r2SCAN+rVV10 run on Al(OH)3 (Cc) finished: formation energy = -1.9 eV/atom; vs lab value: Al2O3(H2O)3 (gibbsite, P21/c): formation enthalpy = -613.7 kcal/mol (298 K)
r2SCAN+rVV10 run on Na2Sr2AsCl3 (R-3m) finished: formation energy = -2.0 eV/atom